Simulation summary

| formula | symmetry | theory | specific surface energy [J/m^2] |
|---|---|---|---|
| GeRh4Sb3 (011) | Pm, #6 | r²SCAN | 1.1 |